Computed values

## tetragonal Zr5AgIn4 (space group #123), (101)-oriented surface, thickness t = 9.2 Å
rev-vdW-DF2 results
remark: doubtful: it includes the strain energy of another functional's geometry
surface energy: 1.73 J m⁻²

## monoclinic RbZnI3 (space group #12), (001)-oriented surface, thickness t = 11.7 Å
r²SCAN results
surface energy: 0.06 J m⁻²